Simulation summary

We ran r2SCAN with HSE06 band edges on the Ca self-interstitial in scheelite-type calcium tungsten oxide (growth conditions giving the lowest defect formation energy) (remark: further charges may be stable) and found that its defect formation energy of the +2 charge state for EF at the valence band edge is -3.39 eV, its defect formation energy of the +1 charge state for EF at the valence band edge is 0.48 eV and its defect formation energy of the 0 charge state for EF at the valence band edge is 5.03 eV. When Mg at the In position in In2SeTe2 in Cc, no. 9 (at (0, 0.09, 0) on Wyckoff site 4a, growth optimized to form this defect) is calculated with r2SCAN+rVV10 with HSE06 band edges, the defect formation energy of the +1 charge state for EF at the valence band edge is 1.94 eV, the defect formation energy of the 0 charge state for EF at the valence band edge is 1.62 eV and the defect formation energy of the -1 charge state for EF at the valence band edge is 1.67 eV.